Computed values

| Compound | Space group | Case | Functional | Remark | Result |
|---|---|---|---|---|---|
| Zn5S2Te3 | R3m | (11-20) surface, 6.1 Å film | DFT-r2SCAN | - | ionisation energy 5.73 eV |
| Mg₃Zn₃S₅Se | P3m1 | neutral Zn vacancy (site 2 of 3), 48 atoms/cell | r2SCAN+rVV10 | doubtful: the moment doesn't fit the electron count, so bands are partly filled on this k-mesh | total magnetization of the cell 1.745 μ_B; maximum local spin moment 0.298 μ_B |